Calculations on trigonal ZnIr3Sc2 [P-3m1] with DFT-HSE06 yield a calculated band gap of 0.00 eV.
With DFT-PBEsol, we obtain for In substituting for Bi in Zr6Bi2As [P31m] (1 in 6) a density of electronic states g(E) within roughly 0.4 eV on either side of the Fermi level of 0.743 states/eV per atom.
Calculations on the tetragonal ordered MgIn0.8Al0.2 (101) surface [P4/mmm] (9.4 Å film) with DFT-r2SCAN yield a work function Φ of 3.87 eV.
Calculations on a Co dopant on an Ir site in tetragonal Ir4Ca3Si4 [I-42m] (1 in 12) with optB88-vdW yield a density of electronic states g(E) within roughly 0.4 eV on either side of the Fermi level of 0.400 states/eV per atom.
With DFT-HSE06, we obtain for tetragonal Zr4ScN5 [I4/m] (remark: doubtful: it includes the strain energy of another functional's geometry) an E_f of -1.92 eV/atom.
Calculations on a neutral Bi vacancy in Y5Ni2Bi [Fmmm] (32-atom cell) with DFT-PBEsol yield a density of electronic states g(E) within roughly 0.4 eV on either side of the Fermi level of 1.063 states/eV per atom.
With r2SCAN+SOC, we obtain for a neutral Au vacancy in Y3AuAl3Si2 [P31m] (54-atom cell, from the pure elements) (remark: doubtful: it includes the strain energy of another functional's geometry) a ΔE_f of 1.37 eV.
Calculations on neutral antisite Sc on the Ga sublattice in hexagonal AlGaScN3 [P63mc] (36-atom cell, from the pure elements) with DFT-HSE06 (remark: doubtful: it includes the strain energy of another functional's geometry) yield a ΔE_f of -2.49 eV.
With r2SCAN+SOC, we obtain for monoclinic CuRbTe3 [C2/c] a cell volume per atom of 33.1 Å3/atom.
With DFT-r2SCAN, we obtain for the cubic silver antimony telluride (110) surface [Fd-3m] (6.0 Å film) a VBM depth below vacuum of 4.36 eV.
Calculations on a sheet of YHBrI [R3m] (3 layers) with HSE06+D3 (remark: doubtful) yield an electron affinity of 2.91 eV.
Calculations on a neutral Mg vacancy (next to 4 S) in monoclinic Cd3Mg3S5Te [Cm] (36-atom cell) with DFT-PBEsol (remark: doubtful: the moment doesn't fit the electron count, so bands are partly filled on this k-mesh) yield a net spin magnetisation per cell of 0.999 μB and a maximum atom-resolved spin moment of 0.242 μB.
Calculations on a Cu dopant on a Ni site in hexagonal barium nickelate [P63mc] (1 in 6) with PBEsol+DMFT yield a largest long-lived d-shell local moment in the paramagnetic state of 0.489 μB and a maximum equal-time d-shell moment of 1.190 μB.
With DFT-r2SCAN, we obtain for the (100) surface of SrScIn [P4/nmm] (12.3 Å film) a VBM depth below vacuum of 3.32 eV.
With HISS, we obtain for an ultrathin sheet of triclinic GaS2 [P-1] (3 layers) an electron effective mass m* of 0.34 m_0.
Calculations on the tetragonal Al5Ni2Nb (100) surface [I4/mmm] (9.8 Å film) with DFT-r2SCAN yield an E_surf of 1.85 J/m2.